Simulation summary

Crystal, Symmetry, System, Theory, Remark, Energy of formation [eV]
ZnGa5O8, "I-4m2, tetragonal", "neutral missing gallium atom (VGa) (4-fold site), pure-element reservoirs, 28-atom supercell", LDA, doubtful: it includes the strain energy of another functional's geometry, 2.23
VPt2Pd6, "Fmmm, orthorhombic", "neutral vanadium-on-palladium antisite defect (next to 8 Pd, 3 Pt and 1 V), pure-element reservoirs, 27-atom supercell", PBEsol, -, -0.91
Ba2ZnS3, Pnma, "neutral S vacancy (site 2 of 3), 48-atom cell, from the pure elements", PBEsol, -, 3.55
Hf6MnSn2, "P-62m, hexagonal", "neutral missing hafnium atom (VHf) (13-fold site), pure-element reservoirs, 27-atom supercell", HSE06, doubtful: it includes the strain energy of another functional's geometry, 2.15
PdAu3Cu3Sn5, "Cm, monoclinic", "neutral missing tin atom (VSn) (site 1 of 5), pure-element reservoirs, 36-atom supercell", LDA, doubtful: it includes the strain energy of another functional's geometry, 2.08
IrIn8O8, "I4/mmm, tetragonal", "neutral missing oxygen atom (VO), pure-element reservoirs, 34-atom supercell", SevenNet-0 (machine-learned potential), -, 2.94
YSc3C2S2, "P3m1, trigonal", "neutral carbon-on-sulfur antisite defect (CS) (next to 6 Sc), pure-element reservoirs, 32-atom supercell", r²SCAN, -, 6.46
Pb3SSe2, "P-1, triclinic", "neutral missing lead atom (VPb) (site 1 of 4), pure-element reservoirs, 24-atom supercell", PET-OMat-S (machine-learned potential), -, 2.00
ZrTi2N3, "P-3m1, trigonal", "neutral interstitial hydrogen (H_i), pure-element reservoirs, 48-atom supercell", GAM, doubtful: it includes the strain energy of another functional's geometry, 1.99
PtPdGe4, "R-3m, rhombohedral", "neutral germanium-on-palladium antisite defect (GePd), pure-element reservoirs, 24-atom supercell", MACE-MPA-0 (machine-learned potential), -, 1.72
ScPt2Zn3, "P6/mmm, hexagonal", "neutral missing scandium atom (VSc), pure-element reservoirs, 36-atom supercell", SCAN+rVV10, doubtful: it includes the strain energy of another functional's geometry, 4.63
Sr2Ca2Au, "C2/m, monoclinic", "neutral missing calcium atom (VCa) (site 2 of 2), pure-element reservoirs, 30-atom supercell", r²SCAN, doubtful: a label or description may not fit the structure that was computed, 0.91
Ga8P3As5, "R3m, rhombohedral", "neutral missing arsenic atom (VAs) (site 3 of 5), pure-element reservoirs, 48-atom supercell", r²SCAN, -, 3.69
Hf3Rh2NiGa2Al, Cm, "neutral Hf vacancy (site 2 of 2), 27-atom cell, from the pure elements", HSE06, doubtful: it includes the strain energy of another functional's geometry, 4.03
CdHgTe2, P3m1, "neutral Cd-on-Te antisite (site 6 of 6), 36-atom cell, from the pure elements", BEEF-vdW, doubtful: it includes the strain energy of another functional's geometry, 1.66
Zr5TaGe4, "P4/m, tetragonal", "neutral missing zirconium atom (VZr) (4-fold site), pure-element reservoirs, 30-atom supercell", vdW-DF-C09, doubtful: it includes the strain energy of another functional's geometry, 3.18